{"formula": "NaSe₂", "sg": "#122", "case": "Te-on-Se substitution (Te_Se) (4-fold site), 1/32 substitution", "xc": "HSE06", "calculated widest DOS gap near the Fermi level E_F [eV]": 2.051, "calculated HOMO-LUMO energy gap ΔE_HL [eV]": 2.051}
{"formula": "delafossite CuInO2", "sg": "R-3m", "case": "As substituting for O, 1 in 14", "xc": "HSE06", "calculated widest DOS gap near the Fermi level E_F [eV]": 0.893, "calculated HOMO-LUMO energy gap ΔE_HL [eV]": 0.442, "total spin magnetic moment of the cell [μB]": 1, "largest atomic spin magnetic moment [μB]": 0.249}